{"formula": "titanium silicide Ti5Si3", "sg": "P63/mcm", "case": "germanium diffusion by exchange with a vacancy, initial configuration Ge on Ti site plus V(Ti), ground-state pair has Ge shifted to the Si site", "xc": "r²SCAN", "magnetic moment of Ge in the lowest-energy state [Bohr magnetons]": 0, "relaxation volume Ω_rel of the lowest-energy state [Å^3]": -8.8, "minimum Ge-Si distance in the ground state [angstrom]": 2.58, "minimum Ge-Ti distance in the ground state [angstrom]": 2.59}
{"formula": "vanadium aluminum carbide V2AlC", "sg": "P63/mmc", "case": "germanium diffusion by exchange with a vacancy, substituting for Al, as a complex with a vacant Al site", "xc": "r²SCAN", "transition-state germanium magnetic moment [Bohr magnetons]": 0, "defect relaxation volume in the saddle-point configuration [Å^3]": -0.5, "minimum Ge-V distance at the transition state [angstrom]": 2.66, "minimum Ge-Al distance at the transition state [angstrom]": 2.85}